First-principles data

Ga₂O₃ in the amorphous state, O atom (bonded to 4 Ga; 2.72 Å from the defect) at interstitial H (charge -1; as H on metal; nearest metals Ga at 1.6 Å, Ga at 2.0 Å, Ga at 2.7 Å, Ga at 2.9 Å and Ga at 2.9 Å)
functional: HSE06 on r²SCAN geometries
remark: such values missed their lab check; a learned potential made the glass; usually not the lowest form at this charge
NQCC C_Q for ¹⁷O: 2.97 MHz

amorphous In-Zn-O with In:Zn = 5:1, O atom (bonded to 4 In at 2.17 to 2.42 Å), defect-free, melt-quenched sample 3
functional: LAK on r²SCAN geometries
remark: such values missed their lab check; a learned potential made the glass
NQCC C_Q for ¹⁷O: 2.42 MHz

amorphous In-Ga-O with In:Ga = 1:5, O atom (bonded to 1 In and 2 Ga; 2.63 Å from the defect) at interstitial H (charge +1; as a hydroxyl; nearest metals Ga at 2.3 Å, Ga at 2.5 Å, Ga at 2.7 Å, In at 2.9 Å and In at 3.1 Å)
functional: DFT (r2SCAN)
remark: such values missed their lab check; a learned potential made the glass; the sign means little, as η is near 1
NQCC C_Q for ¹⁷O: 4.04 MHz
EFG asymmetry parameter η: 0.99

amorphous mixed oxide of indium, gallium and zinc in the atomic proportions 1:3:6, O atom (bonded to 2 Ga and 1 Zn; 3.23 Å from the defect) at an O vacancy (charge 0; the missing O was bonded to 1 Ga and 3 Zn; nearest metals Zn at 1.5 Å, Ga at 2.2 Å, Zn at 2.4 Å, Zn at 2.6 Å and Ga at 3.1 Å)
functional: HSE06 on r²SCAN geometries
remark: such values missed their lab check; a learned potential made the glass; it may ionize in a larger cell
NQCC C_Q for ¹⁷O: 4.46 MHz

amorphous In-Ga-Zn oxide (In:Ga:Zn = 2:3:1), O atom (bonded to 2 In and 1 Ga; 3.50 Å from the defect) at an O vacancy (charge 0; the missing O was bonded to 1 In, 1 Ga and 1 Zn; nearest metals In at 1.8 Å, Ga at 2.0 Å, Zn at 2.2 Å, In at 3.3 Å and In at 3.5 Å)
functional: LAK on r²SCAN geometries
remark: such values missed their lab check; a learned potential made the glass; includes a lasting rearrangement of the glass
NQCC C_Q for ¹⁷O: 3.56 MHz

amorphous Ga-Zn oxide (Ga:Zn = 2:1), O atom (bonded to 2 Ga and 1 Zn; 3.63 Å from the defect) at an O vacancy holding one H (charge -1; as H on metal; the missing O was bonded to 2 Ga and 1 Zn; nearest metals Ga at 1.8 Å, Ga at 1.9 Å, Ga at 3.1 Å, Ga at 3.1 Å and Zn at 3.3 Å)
functional: HSE06 on r²SCAN geometries
remark: such values missed their lab check; a learned potential made the glass; metals trap two of the electrons
NQCC C_Q for ¹⁷O: 5.34 MHz

amorphous In-Ga oxide (In:Ga = 1:2), O atom (bonded to 1 In and 3 Ga; 3.90 Å from the defect) at an O vacancy (charge 0; the missing O was bonded to 3 In and 1 Ga; nearest metals In at 1.7 Å, Ga at 2.1 Å, In at 2.3 Å, In at 2.4 Å and Ga at 3.0 Å)
functional: HSE06 on r²SCAN geometries
remark: such values missed their lab check; a learned potential made the glass
NQCC C_Q for ¹⁷O: 3.44 MHz

amorphous Ga-Zn oxide (Ga:Zn = 5:1), O atom (bonded to 4 Ga at 1.87 to 2.11 Å), defect-free, quenched sample 5
functional: LAK on r²SCAN geometries
remark: such values missed their lab check; a learned potential made the glass
NQCC C_Q for ¹⁷O: 2.53 MHz